First-principles data

With DFT-r2SCAN, we obtain for Sc5SiTe5 (C2/m, monoclinic) a rigidity modulus of 39 GPa and a Young's modulus E of 95 GPa.
With DFT-r2SCAN, we obtain for Sr4Pd5ZnP6 (C2/m, monoclinic) a rigidity modulus of 46 GPa and a Young's modulus E of 117 GPa.
With DFT-r2SCAN, we obtain for Sc2Zn3 (I4/mmm, tetragonal) a rigidity modulus of 36 GPa and a Young's modulus E of 95 GPa.
With DFT-PBEsol, we obtain for PrRe4Si2 (Cmmm, orthorhombic) a rigidity modulus of 110 GPa and a Young's modulus E of 274 GPa.
Calculations on VMn2B4 (Immm, orthorhombic) with DFT-r2SCAN yield a rigidity modulus of 221 GPa and a Young's modulus E of 515 GPa.
With r²SCAN+U+rVV10, we obtain for VSCl (C2/m) a rigidity modulus of 20 GPa and a Young's modulus E of 50 GPa.
Calculations on Ca3N (P63/mcm) with r²SCAN+rVV10 yield a rigidity modulus of 14 GPa and a Young's modulus E of 36 GPa.
With DFT-r2SCAN, we obtain for AgZn2InSe4 (I-42m, tetragonal) a rigidity modulus of 20 GPa and a Young's modulus E of 55 GPa.